DFT results

transition-state theory on r²SCAN+rVV10 predicts that the reaction Si3H8(g) → Si3H7* + H* (dissociative adsorption) at neighbouring atoms of two dimers in one row (bare Si and bare Si) on adsorbate-free Si(001)-(2×1) (2.36 nm² supercell) (remark: this method missed its lab check on barriers) has a log10 of the reaction rate per free site in s⁻¹ from the gas at 1 Torr and 400 °C of 3.7, a log10 of the reaction rate per free site in s⁻¹ from the gas at 1 Torr and 600 °C of 3.0, a log10 of the reaction rate per free site in s⁻¹ from the gas at 1 Torr and 800 °C of 2.5, a log10 of the reaction rate per free site in s⁻¹ from the gas at 1 Torr and 1000 °C of 2.3, a log10[k(400 °C)/s⁻¹], starting from the adsorbed state of 10.2 and a log10[k(600 °C)/s⁻¹], starting from the adsorbed state of 10.6.
transition-state theory on ωB97M-V//r²SCAN+rVV10 predicts that the reaction NH2* + H2S → SH* + NH3 (surface group's replacement) on beta-Si3N4 (10-10) surface, 4.5 NH2/nm² + 4.5 NH/nm² (1.32 nm² supercell) (remark: not checked against measurements) has a log10 of the reaction rate per free site in s⁻¹ from the gas at 1 Torr and 100 °C of -7.8, a log10 of the reaction rate per free site in s⁻¹ from the gas at 1 Torr and 200 °C of -5.9, a log10 of the reaction rate per free site in s⁻¹ from the gas at 1 Torr and 300 °C of -4.6, a log10 of the reaction rate per free site in s⁻¹ from the gas at 1 Torr and 400 °C of -3.6, a common logarithm of the rate constant in s⁻¹ for going from an intermediate over the barrier at 100 °C of -0.9 and a common logarithm of the rate constant in s⁻¹ for going from an intermediate over the barrier at 200 °C of 1.8.
transition-state theory on RPBE//r²SCAN+rVV10 predicts that the ligand transfer F* + Hhfac → hfac* + HF, which hands hfac to a top Al atom (originally bonded to 2 O and 2 F) on fluorinated α-Al2O3 (0001) surface with an F coverage of 10.2 nm⁻² (1.37 nm² supercell) (remark: r2SCAN+rVV10 missed its lab check on barriers; the starting site has a lower form) has a log10 of the reaction rate per free site (s⁻¹) from the gas at 1 Torr and 150 °C of -14.7, a log10 of the reaction rate per free site (s⁻¹) from the gas at 1 Torr and 250 °C of -12.2 and a log10 of the reaction rate per free site (s⁻¹) from the gas at 1 Torr and 350 °C of -10.5.
transition-state theory on r²SCAN+rVV10 gives the etch step (*Ge)(*GeH)(*Si)Si(OH) + H2O(g) → (*Ge)(*GeH)Si(OH)2 + *SiH (H2O breaking the Si-Si back bond) on Si0.5Ge0.5(100)-(2×1), with one H on each dimer atom (at the Si that starts bonded to O at 1.66, Si at 2.36, Ge at 2.40 and Ge at 2.47 Å, whose 2.36 Å bond breaks, 1.22 nm² cell) (remark: this method missed its lab check on barriers; one random arrangement of the alloy) a log10 of the reaction rate per free site in s⁻¹ from the gas phase at 1 Torr and 25 °C of -15.9, a log10 of the reaction rate per free site in s⁻¹ from the gas phase at 1 Torr and 250 °C of -8.2, a log10 of the reaction rate per free site in s⁻¹ from the gas phase at 1 Torr and 600 °C of -4.0, a log base 10 of the per-second reaction rate constant of the adsorbed species at 25 °C of -14.0, a log base 10 of the per-second reaction rate constant of the adsorbed species at 250 °C of -3.1 and a log base 10 of the per-second reaction rate constant of the adsorbed species at 600 °C of 2.7.
transition-state theory on RPBE//r²SCAN+rVV10 predicts that the etch step (*O)3Si(OH) + HF(g) → (*O)3SiF + H2O(g) (HF replacing OH) on α-quartz SiO2(10-10) with 7.6 vicinal silanols per nm² (cell area 1.31 nm²) (remark: r2SCAN+rVV10 missed its lab check on barriers) has a log10 of the reaction rate per free site in s⁻¹ from the gas phase at 1 Torr and 25 °C of -16.4, a log10 of the reaction rate per free site in s⁻¹ from the gas phase at 1 Torr and 250 °C of -8.4, a log10 of the reaction rate per free site in s⁻¹ from the gas phase at 1 Torr and 600 °C of -4.2, a log base 10 of the per-second reaction rate constant of the adsorbed species at 25 °C of -10.8, a log base 10 of the per-second reaction rate constant of the adsorbed species at 250 °C of -0.9 and a log base 10 of the per-second reaction rate constant of the adsorbed species at 600 °C of 4.4.
transition-state theory on RPBE//r²SCAN+rVV10 gives the reaction PH3(g) → PH2* + H* (dissociative adsorption; PH2 goes to the Ge rest atom and H to the Ge adatom) at an adatom and the nearest rest atom (bare Ge and bare Ge) on clean (111) surface of germanium in its 2×2 adatom reconstruction (1.66 nm² supercell) (remark: r2SCAN+rVV10 missed its lab check on barriers) a log10 of the reaction rate per free site in s⁻¹ from the gas at 1 Torr and 300 °C of -3.7, a log10 of the reaction rate per free site in s⁻¹ from the gas at 1 Torr and 400 °C of -2.8 and a log10 of the reaction rate per free site in s⁻¹ from the gas at 1 Torr and 500 °C of -2.1.
transition-state theory on ωB97M-V//r²SCAN+rVV10 gives the ligand transfer F* + AlCl(CH3)2 → CH3* + AlFCl(CH3), which hands CH3 to a top Hf atom (originally bonded to 5 F and 3 O; already with 2 CH3 in place of as many F) on F-covered monoclinic HfO2(-111), 18.3 F atoms/nm² (1.31 nm² supercell) (remark: r2SCAN+rVV10 missed its lab check on barriers; a higher saddle may lie on the way; a surface atom is also pulled from its site; the barrier may be largely the molecule's release from another site; the products lie above the transition state; the starting surface has a lower form; the surface is metastable, as it has a lower form) a log10 of the reaction rate per free site (s⁻¹) from the gas at 1 Torr and 350 °C of -2.0, a log10 of the kinetic constant in s⁻¹ for the adsorbed molecule passing over the barrier at 150 °C of -6.3, a log10 of the kinetic constant in s⁻¹ for the adsorbed molecule passing over the barrier at 250 °C of -2.8 and a log10 of the kinetic constant in s⁻¹ for the adsorbed molecule passing over the barrier at 350 °C of -0.4.